Simulation summary

Compound & Space group & Theory & Remark & Result \\
\hline
ordered CaNi$_{2}$Ge$_{0.5}$Si$_{0.5}$ & P$\bar{3}$m1, trigonal & r2SCAN meta-GGA & - & elastic stiffness constant C$_{11}$ 216 GPa; elastic stiffness constant C$_{12}$ 82.9 GPa; elastic stiffness constant C$_{13}$ 27.2 GPa; elastic stiffness constant C$_{33}$ 118 GPa; elastic stiffness constant C$_{44}$ 21.1 GPa; elastic stiffness constant C$_{14}$ 0.7 GPa \\
KBaPSe4 & Pnma & r²SCAN+rVV10 & - & elastic stiffness constant C$_{44}$ 13.8 GPa; elastic stiffness constant C$_{55}$ 10.9 GPa; elastic stiffness constant C$_{66}$ 4.3 GPa \\
1T-HfSe2 & P-3m1 & r²SCAN+rVV10 & - & elastic stiffness constant C$_{11}$ 127 GPa; elastic stiffness constant C$_{12}$ 25.0 GPa; elastic stiffness constant C$_{13}$ 8.7 GPa; elastic stiffness constant C$_{33}$ 37.3 GPa; elastic stiffness constant C$_{44}$ 11.2 GPa; elastic stiffness constant C$_{14}$ -3.3 GPa \\
MoFeB & Pnma & r2SCAN meta-GGA & - & elastic stiffness constant C$_{44}$ 200 GPa; elastic stiffness constant C$_{55}$ 159 GPa; elastic stiffness constant C$_{66}$ 233 GPa \\
Ti2NiPdSn2 & Pm & r2SCAN meta-GGA & - & elastic stiffness constant C$_{44}$ 62.0 GPa; elastic stiffness constant C$_{55}$ 61.0 GPa; elastic stiffness constant C$_{66}$ 62.8 GPa; elastic stiffness constant C$_{15}$ -5.4 GPa; elastic stiffness constant C$_{25}$ 5.8 GPa; elastic stiffness constant C$_{35}$ 0.4 GPa \\
MnGa$_{2}$Se$_{2}$S$_{2}$ & C2, monoclinic & r2SCAN meta-GGA & - & elastic stiffness constant C$_{46}$ -0.1 GPa \\
Ti$_{5}$VC$_{4}$ & C2/m, monoclinic & r2SCAN meta-GGA & - & elastic stiffness constant C$_{46}$ 18.4 GPa \\
Mg$_{2}$Ir$_{2}$B & Cmmm, orthorhombic & r2SCAN meta-GGA & elastically unstable & elastic stiffness constant C$_{11}$ 312 GPa; elastic stiffness constant C$_{12}$ 75.6 GPa; elastic stiffness constant C$_{13}$ 71.7 GPa; elastic stiffness constant C$_{22}$ 226 GPa; elastic stiffness constant C$_{23}$ 68.3 GPa; elastic stiffness constant C$_{33}$ 353 GPa \\
BaIr$_{2}$GaP & I4mm, tetragonal & r2SCAN meta-GGA & - & elastic stiffness constant C$_{11}$ 206 GPa; elastic stiffness constant C$_{12}$ 77.2 GPa; elastic stiffness constant C$_{13}$ 49.8 GPa; elastic stiffness constant C$_{33}$ 72.4 GPa; elastic stiffness constant C$_{44}$ 45.7 GPa; elastic stiffness constant C$_{66}$ 94.3 GPa \\
ordered CaMg$_{1.5}$Zn$_{0.5}$ & R$\bar{3}$m, rhombohedral & r2SCAN meta-GGA & - & elastic stiffness constant C$_{11}$ 68.2 GPa; elastic stiffness constant C$_{12}$ 19.9 GPa; elastic stiffness constant C$_{13}$ 14.9 GPa; elastic stiffness constant C$_{33}$ 74.5 GPa; elastic stiffness constant C$_{44}$ 21.8 GPa; elastic stiffness constant C$_{14}$ 7.6 GPa \\
Ta$_{3}$V$_{2}$W$_{4}$ & P$\bar{3}$m1, trigonal & r2SCAN meta-GGA & - & elastic stiffness constant C$_{11}$ 304 GPa; elastic stiffness constant C$_{12}$ 198 GPa; elastic stiffness constant C$_{13}$ 207 GPa; elastic stiffness constant C$_{33}$ 357 GPa; elastic stiffness constant C$_{44}$ 70.0 GPa; elastic stiffness constant C$_{14}$ 22.9 GPa \\
NaNb3O8 & Ibam & r2SCAN meta-GGA & - & elastic stiffness constant C$_{44}$ 11.4 GPa; elastic stiffness constant C$_{55}$ 63.0 GPa; elastic stiffness constant C$_{66}$ 129 GPa \\